First-principles data

With r2SCAN+rVV10, we obtain for Ga2(SO4)(TeO3)(OH)2 [P21/m] a heat of formation of -1.58 eV per atom.
With DFT-r2SCAN, we obtain for a randomly mixed alloy of (VₓNb₁₋ₓ)₂GaC (x = 0.75) [P6₃/mmc] a heat of formation of -0.56 eV per atom.
With r2SCAN+U, we obtain for MnAl2(PO4)2(OH)2·8H2O [P-1] a heat of formation of -1.70 eV per atom.
Calculations on GaV₂O₆ (gallium vanadium oxide) [Cm] with r2SCAN+U yield a heat of formation of -2.25 eV per atom.
Calculations on AlSbSe₄ [C2/m] with r2SCAN+rVV10 yield a heat of formation of -0.47 eV per atom.
With r2SCAN+U, we obtain for a randomly mixed alloy of NiₓMg₁₋ₓO (x = 0.25) [Fm-3m] a heat of formation of -2.60 eV per atom.
Calculations on a randomly mixed alloy of La₂NiPt₀.₂₅Ti₀.₇₅O₆ [P2₁/c] with r2SCAN+U yield a heat of formation of -3.05 eV per atom.
Calculations on a randomly mixed alloy of BaMo₀.₇Sn₀.₃(PO₄)₂ [P-1] with r2SCAN+U yield a heat of formation of -2.70 eV per atom.